Computed values

With PBEsol, we obtain for monoclinic PdPt3Te4 (C2/m) (remark: without LO-TO splitting) a top zone-centre optical mode of 174 cm^-1.